Q: What does Boltzmann equation in the hybrid HSE06 give for MgHgS2 (P-4m2) (temperature: 300)?
A: The average lattice thermal conductivity at 300 K from the Boltzmann transport equation (HSE06) is 3.49 W/m·K, the lattice contribution to the thermal conductivity at 300 K, minimized over direction (Boltzmann equation, HSE06 hybrid functional) is 2.25 W/m·K, the κ_L,max/κ_L,min at 300 K (HSE06, BTE) is 1.83, the average phonon linewidth as a percentage of frequency at 300 K from a BTE calculation at the HSE06 level is 3.16 % and the coherence fraction κ_C/κ_L at 300 K (HSE06, BTE) is 2.75 %.

Q: What does r2SCAN, initial state alone give for Sc4PtTe (Pnma) (element: Sc)?
A: The mean initial-state Sc 2p3/2 core-level binding energy is 398.65 eV and the site-to-site spread (max − min) of Sc 2p3/2 binding energies in the initial-state approximation is 0.64 eV.

Task: estimate the PBEsol result for InSn2Te3 (P-3m1).
Answer: shear modulus 19 GPa and tensile modulus 49 GPa

Task: estimate the DD-r2SCANH with spin-orbit coupling result for CaCuInTe3 (Cm).
Answer: theoretical bandgap 1.49 eV

Task: estimate the r2SCAN+rVV10 result for TaRhGa (P63/mmc).
Answer: bulk modulus B_0 219 GPa

Task: estimate the r2SCAN+rVV10 result for MgCd2S3 (Cmc21).
Answer: κ_L along a at 300 K (BTE, r2SCAN) 5.64 W/m·K, κ_lat,b (300 K, BTE, r2SCAN) 6.14 W/m·K, phonon thermal conductivity along the c axis at 300 K from r2SCAN Boltzmann transport calculations 6.94 W/m·K, r2SCAN BTE mean free path Λ_50 at 50% thermal conductivity accumulation at 300 K 148.7 nm, direction-averaged phonon thermal conductivity of the isotopically pure crystal at 300 K from the Boltzmann transport equation with r2SCAN 6.38 W/m·K and 4-phonon to total scattering rate ratio for heat-carrying modes (phonon BTE, r2SCAN, 300 K) 20.2 %

Task: estimate the Boltzmann equation in r2SCAN, with Mg's mass set to 40.1 result for MgHfN2 (I41/amd) (temperature: 300, mass of: Mg, mass: 40.1).
Answer: relative coherence contribution to the lattice thermal conductivity at 300 K (BTE, r2SCAN, one element's mass changed) 2.68 %, four-phonon contribution to the total scattering rate of heat-carrying phonons at 300 K with one element's mass modified (BTE, r2SCAN) 10.2 %, κ-weighted median phonon MFP at 300 K with mass substitution on one element (Boltzmann transport, r2SCAN meta-GGA) 154.3 nm, a-axis lattice thermal conductivity κ_lat at 300 K with mass substitution on one element (r2SCAN, phonon BTE) 13.27 W/m·K, b-axis lattice thermal conductivity at 300 K (BTE, r2SCAN) with the atomic mass of one element changed 13.27 W/m·K and lattice thermal conductivity along the c axis at 300 K (BTE, r2SCAN, one element's mass modified) 11.91 W/m·K

Task: estimate the r2SCAN+rVV10 result for NbS2BrCl (P-1).
Answer: mean atomic volume 23.1 A^3/atom

Task: estimate the r2SCAN result for Mn4O7 (P-1) (remark: without LO-TO splitting).
Answer: highest optical phonon frequency at Γ 718 cm-1

Task: estimate the r2SCAN result for AgBiTe2 (R-3m).
Answer: bulk modulus B_0 51 GPa

Task: estimate the r2SCAN result for LiSrTl4 (Cmcm).
Answer: heat of formation -0.29 eV/atom

Task: estimate the a thermal average over PBEsol's bands (fitted to HSE06's) result for CaIn2P2 (P63/mmc).
Answer: electron conductivity mass m*_c from the HSE06 band structure 0.289 m_0 and hole conductivity effective mass (HSE06 bands) 0.241 m_0